Computed values

Q: What does r2SCAN give for Ca2(SO4)2·H2O (P31)?
A: The energy of formation is -2.1 eV per atom.

Task: estimate the HSE06 result for Sr2TiRuO6 (P4/mmm).
Answer: calculated gap of one spin 1.66 eV

Task: estimate the r2SCAN+U shifted to the HSE06 gap result for triclinic V4O3F9 (P1).
Answer: calculated onset above band gap 0.27 eV, onset of direct absorption at 10 per μm 2.81 eV, direct absorption at 589 nm 0.00 per μm and efficiency of an ideal solar cell 0.5 μm thick by direct absorption 10.8 %

Q: What does r2SCAN give for MgCu2-type EuAl2 (remark: metallic, and in good metals electrons carry most of the heat)?
A: The bulk over shear modulus is 1.26, the longitudinal sound speed is 4.87 km/s, the transverse sound speed is 3.03 km/s, the mean sound speed is 3.34 km/s, the Debye temperature is 356 K and the minimum lattice thermal conductivity is 0.78 W/(m K).

Task: estimate the r2SCAN+U result for trigonal MnSnVF6 (P-31c).
Answer: field gradient Vzz (Mn) 1.59 ×10²¹ V/m², field gradient's asymmetry (Mn) 0.00, quadrupole coupling size (Mn) 12.7 MHz, highest NQR line (Mn) 3.80 MHz, field gradient Vzz (Sn) -1.11 ×10²¹ V/m² and field gradient's asymmetry (Sn) 0.00

Task: estimate the r2SCAN result for orthorhombic Ac2AgAu3 (Pmm2).
Answer: colour CIELAB (L*) 88, colour CIELAB (a*) -3, colour CIELAB (b*) 16 and colour CIELAB (C*) 16

Q: What does r2SCAN give for tetragonal La3BiO2 (I4/mmm)?
A: The wavelength (dip in reflectance) is 680 nm and the reflectance (dip in reflectance) is 15 %.

Q: What does r2SCAN give for tetragonal Pr2Pd2In (P4/mbm)?
A: The absorption of a small sphere in water (400 to 700 nm) is 17 μm²/μm³ and the absorption of a small sphere in water (700 to 1350 nm) is 6.8 μm²/μm³.

Task: estimate the r2SCAN result for cubic PuAl3 (Pm-3m).
Answer: electrons per atom (filled shells, Pu 6d) 3.3, band centre from the Fermi level (filled shells, Pu 6d) -2.61 eV, electrons per atom (filled shells, Pu 5f) 5.4, band centre from the Fermi level (filled shells, Pu 5f) -0.86 eV, electrons per atom (filled shells, Al 3p) 1.7 and band centre from the Fermi level (filled shells, Al 3p) -2.70 eV

Q: What does r2SCAN give for trigonal KIn3O2F6 (P-3m1)?
A: The hole mass (in the ab plane) is 4.8 m_e.

Task: estimate the r2SCAN result for monoclinic Ni6Cu5In (P2/m).
Answer: electrons per atom (filled shells, Ni 3d) 8.9, band centre from the Fermi level (filled shells, Ni 3d) -1.44 eV, electrons per atom (filled shells, Cu 3d) 9.7, band centre from the Fermi level (filled shells, Cu 3d) -2.87 eV, electrons per atom (filled shells, In 5s) 1.3 and band centre from the Fermi level (filled shells, In 5s) -6.92 eV

Q: What does r2SCAN give for hexagonal Ba7H12Cl2 (P-6)?
A: The mean Bader charge (Ba) is 1.46 e, the mean Bader charge (H) is -0.71 e and the mean Bader charge (Cl) is -0.83 e.